Simulation summary

When LaMg2ZnP3 (P6_3/mmc) (at 300 K) is calculated with DFT (r2SCAN), the phonon thermal conductivity is 8.4 W/m·K, the lattice thermal conductivity without isotope scattering is 8.7 W/m·K, the lattice thermal conductivity κ_L for 100 nm grains is 4.9 W/m·K, the lattice contribution to the thermal diffusivity is 5.1 mm²/s, the volumetric heat capacity at constant volume is 1.65 MJ/(m³ K) and the C_v-weighted anharmonic phonon linewidth as % of frequency is 1.2. We ran DFT (r2SCAN) on CeZnPO (R-3m) (at 600 K) and found that its phonon thermal conductivity is 3.6 W/m·K, its lattice thermal conductivity without isotope scattering is 3.7 W/m·K, its lattice thermal conductivity κ_L for 100 nm grains is 2.5 W/m·K, its lattice contribution to the thermal diffusivity is 1.6 mm²/s, its volumetric heat capacity at constant volume is 2.25 MJ/(m³ K) and its C_v-weighted anharmonic phonon linewidth as % of frequency is 5.4. When CdI2-type TiCl2 (at 300 K) is calculated with r2SCAN+U+rVV10, the a-axis phonon thermal conductivity κ_ph is 11 W/m·K, the κ_L,b is 11 W/m·K and the κ_lat (c axis) is 1.4 W/m·K. We ran r2SCAN+rVV10 on CsCdAuS2 (Cmme) (at 300 K) and found that its a-axis phonon thermal conductivity κ_ph is 0.81 W/m·K, its κ_L,b is 0.52 W/m·K and its κ_lat (c axis) is 1.0 W/m·K. We ran DFT (r2SCAN) on BaW2TeO9 (P2_1) (at 600 K) and found that its a-axis phonon thermal conductivity κ_ph is 0.93 W/m·K, its κ_L,b is 1.1 W/m·K and its κ_lat (c axis) is 0.77 W/m·K. We ran DFT (r2SCAN) on monoclinic Sm2MoO6 (at 300 K) and found that its phonon thermal conductivity is 2.8 W/m·K, its lattice thermal conductivity without isotope scattering is 2.8 W/m·K, its lattice thermal conductivity κ_L for 100 nm grains is 2.2 W/m·K, its lattice contribution to the thermal diffusivity is 1.2 mm²/s, its volumetric heat capacity at constant volume is 2.37 MJ/(m³ K) and its C_v-weighted anharmonic phonon linewidth as % of frequency is 2.4. We ran DFT (r2SCAN) on InAlO3 (Pnma) (at 600 K) and found that its a-axis phonon thermal conductivity κ_ph is 3.6 W/m·K, its κ_L,b is 3.5 W/m·K and its κ_lat (c axis) is 3.7 W/m·K. When Ba3LaS4 (P2/c) (at 600 K) is calculated with r2SCAN+rVV10 (remark: metallic, and in good metals electrons carry most of the heat; the lattice part leaves out scattering by electrons, so may be too high), the a-axis phonon thermal conductivity κ_ph is 3.6 W/m·K, the κ_L,b is 3.6 W/m·K and the κ_lat (c axis) is 3.7 W/m·K. We ran DFT (r2SCAN) on Cu2SiTe2Se (Cmc2_1) (at 300 K) and found that its phonon thermal conductivity is 5.0 W/m·K, its lattice thermal conductivity without isotope scattering is 5.0 W/m·K, its lattice thermal conductivity κ_L for 100 nm grains is 2.4 W/m·K, its lattice contribution to the thermal diffusivity is 3.1 mm²/s, its volumetric heat capacity at constant volume is 1.61 MJ/(m³ K) and its C_v-weighted anharmonic phonon linewidth as % of frequency is 1.5. We ran r2SCAN+rVV10 on Ag2CuPTe4 (I-4) (at 300 K) and found that its a-axis phonon thermal conductivity κ_ph is 0.52 W/m·K, its κ_L,b is 0.52 W/m·K and its κ_lat (c axis) is 0.52 W/m·K. We ran r2SCAN+rVV10 on ZnIn2TeS3 (P2/m) (at 300 K) and found that its a-axis phonon thermal conductivity κ_ph is 5.2 W/m·K, its κ_L,b is 6.2 W/m·K and its κ_lat (c axis) is 1.6 W/m·K. We ran DFT (r2SCAN) on V3B4 (Immm) (at 600 K) (remark: metallic, and in good metals electrons carry most of the heat; by r2SCAN, their part is 72 W/(m K) at 300 K; the lattice part leaves out scattering by electrons, so may be too high) and found that its phonon thermal conductivity is 42 W/m·K, its lattice thermal conductivity without isotope scattering is 42 W/m·K, its lattice thermal conductivity κ_L for 100 nm grains is 21 W/m·K, its lattice contribution to the thermal diffusivity is 9.7 mm²/s, its volumetric heat capacity at constant volume is 4.29 MJ/(m³ K) and its C_v-weighted anharmonic phonon linewidth as % of frequency is 1.1. We ran r2SCAN+U on FeGaTeO6 (P-31c) (at 600 K) and found that its a-axis phonon thermal conductivity κ_ph is 4.6 W/m·K, its κ_L,b is 4.6 W/m·K and its κ_lat (c axis) is 4.4 W/m·K. We ran r2SCAN+rVV10 on YSbS3 (P2_1/m) (at 300 K) and found that its phonon thermal conductivity is 3.7 W/m·K, its lattice thermal conductivity without isotope scattering is 3.7 W/m·K, its lattice thermal conductivity κ_L for 100 nm grains is 2.5 W/m·K, its lattice contribution to the thermal diffusivity is 2.2 mm²/s, its volumetric heat capacity at constant volume is 1.67 MJ/(m³ K) and its C_v-weighted anharmonic phonon linewidth as % of frequency is 1.9. We ran DFT (r2SCAN) on PtGe2 (Pnnm) (at 600 K) (remark: metallic, and in good metals electrons carry most of the heat; by r2SCAN, their part is 27 W/(m K) at 300 K; the lattice part leaves out scattering by electrons, so may be too high) and found that its phonon thermal conductivity is 3.3 W/m·K, its lattice thermal conductivity without isotope scattering is 3.3 W/m·K, its lattice thermal conductivity κ_L for 100 nm grains is 2.3 W/m·K, its lattice contribution to the thermal diffusivity is 1.4 mm²/s, its volumetric heat capacity at constant volume is 2.31 MJ/(m³ K) and its C_v-weighted anharmonic phonon linewidth as % of frequency is 4.3. We ran DFT (r2SCAN) on LaZnPO (R-3m) (at 300 K) and found that its a-axis phonon thermal conductivity κ_ph is 10 W/m·K, its κ_L,b is 10 W/m·K and its κ_lat (c axis) is 6.1 W/m·K. We ran r2SCAN+rVV10 on ZnInAlTeSe3 (P1) (at 300 K) and found that its phonon thermal conductivity is 5.6 W/m·K, its lattice thermal conductivity without isotope scattering is 5.7 W/m·K, its lattice thermal conductivity κ_L for 100 nm grains is 3.0 W/m·K, its lattice contribution to the thermal diffusivity is 3.8 mm²/s, its volumetric heat capacity at constant volume is 1.45 MJ/(m³ K) and its C_v-weighted anharmonic phonon linewidth as % of frequency is 0.87. When cristobalite-like GeSe2 (I-42d) (at 600 K) is calculated with r2SCAN+rVV10, the a-axis phonon thermal conductivity κ_ph is 1.4 W/m·K, the κ_L,b is 1.4 W/m·K and the κ_lat (c axis) is 2.2 W/m·K. We ran DFT (r2SCAN) on BaTi6O13 (P-1) (at 300 K) and found that its phonon thermal conductivity is 2.3 W/m·K, its lattice thermal conductivity without isotope scattering is 2.3 W/m·K, its lattice thermal conductivity κ_L for 100 nm grains is 2.0 W/m·K, its lattice contribution to the thermal diffusivity is 0.87 mm²/s, its volumetric heat capacity at constant volume is 2.70 MJ/(m³ K) and its C_v-weighted anharmonic phonon linewidth as % of frequency is 3.7. When CoFeCrO4 (Imma) (at 300 K) is calculated with r2SCAN+U, the a-axis phonon thermal conductivity κ_ph is 28 W/m·K, the κ_L,b is 31 W/m·K and the κ_lat (c axis) is 25 W/m·K. We ran r2SCAN+U on LiFe2F6 (P42nm) (at 300 K) and found that its phonon thermal conductivity is 3.3 W/m·K, its lattice thermal conductivity without isotope scattering is 3.3 W/m·K, its lattice thermal conductivity κ_L for 100 nm grains is 2.8 W/m·K, its lattice contribution to the thermal diffusivity is 1.1 mm²/s, its volumetric heat capacity at constant volume is 3.11 MJ/(m³ K) and its C_v-weighted anharmonic phonon linewidth as % of frequency is 3.8. When As2P (C2/m) (at 600 K) is calculated with r2SCAN+rVV10, the a-axis phonon thermal conductivity κ_ph is 1.4 W/m·K, the κ_L,b is 12 W/m·K and the κ_lat (c axis) is 1.7 W/m·K. We ran r2SCAN+U on KNiP3O9 (R3) (at 300 K) and found that its a-axis phonon thermal conductivity κ_ph is 2.6 W/m·K, its κ_L,b is 2.6 W/m·K and its κ_lat (c axis) is 4.4 W/m·K. We ran r2SCAN+U on Ni2FePdO6 (R3) (at 600 K) (remark: metallic, and in good metals electrons carry most of the heat; the lattice part leaves out scattering by electrons, so may be too high) and found that its phonon thermal conductivity is 6.9 W/m·K, its lattice thermal conductivity without isotope scattering is 6.9 W/m·K, its lattice thermal conductivity κ_L for 100 nm grains is 5.0 W/m·K, its lattice contribution to the thermal diffusivity is 1.8 mm²/s, its volumetric heat capacity at constant volume is 3.85 MJ/(m³ K) and its C_v-weighted anharmonic phonon linewidth as % of frequency is 2.8.